DFT results

At the transition-state theory on rev-vdW-DF2//r2SCAN+rVV10 level, the reaction Ru(tmm)(CO)3 → Ru(tmm)(CO)2* + CO (Ru(tmm)(CO)3 = tricarbonyl(trimethylenemethane)ruthenium) at a full inhibitor layer of aniline (bound by aniline → aniline*; 3.3 per nm²) on a-HfO₂ (F coverage: 6.7 nm⁻²) (in-plane cell area 1.19 nm², pressure of the gas 10 Pa) (remark: not checked against measurements; from a constrained structure, not a true saddle; one patch of a glass that a learned potential made; the slab has a lower form; with estimated vibrations) shows an Arrhenius activation energy at 250 °C, relative to the adsorbed state of 2.63 eV, a log10 of the rate constant from the adsorbed state in s⁻¹ at 250 °C of -12.7, a log10 of the reverse rate constant in s⁻¹ at 250 °C of 7.2 and a lg of the reactive collision probability at the surface at 250 °C of -26.3. At the transition-state theory on optB88-vdW//r2SCAN+rVV10 level, the reaction Mo(CO)6 → Mo(CO)5* + CO* at a full inhibitor layer of thiophene (bound by thiophene → C4H3S* + ½ H2; 3.9 per nm²), less one molecule per cell, on bare TiN(100) (1.78 nm² cell, gas at 10 Pa) (remark: not checked against measurements; the inhibitors move aside, over an unknown barrier; with estimated vibrations) shows an Arrhenius activation energy at 250 °C, relative to the adsorbed state of 1.08 eV, a log10 of the rate constant from the adsorbed state in s⁻¹ at 250 °C of 2.6 and a log10 of the forward rate per site in s⁻¹ at 250 °C, ignoring the reverse reaction of -1.1.